6H-zinc sulfide, Sb<sub>Zn</sub> (site 2 of 3), 1 in 18; r2SCAN+rVV10; net spin moment of the cell 1 μB; largest spin moment on one atom 0.347 μB